formula, symmetry, functional, onset of direct absorption at 1 per μm [eV], theoretical onset above band gap [eV], onset of direct absorption at 10 per μm [eV], direct absorption at 589 nm [per μm], efficiency of an ideal solar cell 0.5 μm thick by direct absorption [%]
triclinic C11H12CuMoN2O9P2, P-1, r2SCAN+rVV10 shifted to the HSE06 gap, 4.03, 0.34, 4.38, 0.00, 0.1
monoclinic Eu(NO3)(OH)2, P21, r2SCAN+rVV10 shifted to the HSE06 gap, 3.56, 0.01, 3.79, 0.00, 1.0
tetragonal NaBa4Ga2B8O18Br3, P42nm, r2SCAN shifted to the HSE06 gap, 6.10, 1.27, 6.90, 0.00, 0.0
RbKSiSe3, C2/m, r2SCAN+rVV10 shifted to the HSE06 gap, 3.39, 0.55, 4.17, 0.00, 1.6
C24H36N10Ni, P-1, r2SCAN+rVV10 shifted to the HSE06 gap, 3.87, 0.18, 4.52, 0.00, 0.1
trigonal Rb3CaHg2F9, P-3m1, r2SCAN shifted to the HSE06 gap, 4.16, 0.20, 6.02, 0.00, 0.0
monoclinic C14H16CdN2O6, P21/c, r2SCAN+rVV10 shifted to the HSE06 gap, 4.90, 0.05, 5.02, 0.00, 0.0
monoclinic Na3Mg2TaO6, C2/m, r2SCAN shifted to the HSE06 gap, 6.19, 0.10, 6.45, 0.00, 0.0